First-principles data

formula; method; remark; barrier height from the separately adsorbed reactants [eV]
reaction Ru(CH₂CHCH₂)* + O* → Ru* + CH₂CHCH₂O* on Ru(0001); optB88-vdW//rev-vdW-DF2; "the same calculation in rev-vdW-DF2 missed its lab check; the saddle is only one stage's, and another may be higher; DFT didn't follow the whole path"; 2.04
surface step CH₃CH₂OH* + Cl* → CH₃CH₂O* + HCl* on the (110) face of molybdenum; optB88-vdW//rev-vdW-DF2; the same calculation in rev-vdW-DF2 missed its lab check; 1.26